formula & space group & functional & result \\
\hline
Cu2ZnAlS4 & I-42m, #121 & r²SCAN & electric field gradient Vzz at S 1.74 ×10²¹ V/m²; asymmetry parameter of the electric field gradient at S 0.27; S quadrupolar coupling magnitude 2.92 MHz; highest nuclear quadrupole resonance frequency of sulfur 1.48 MHz \\
Y5SnS4 & I4/m, #87 & r²SCAN & electric field gradient Vzz at Sn 1.41 ×10²¹ V/m²; asymmetry parameter of the electric field gradient at Sn 0.00; electric field gradient Vzz at S -0.93 ×10²¹ V/m²; asymmetry parameter of the electric field gradient at S 0.00; S quadrupolar coupling magnitude 1.56 MHz; highest nuclear quadrupole resonance frequency of sulfur 0.779 MHz \\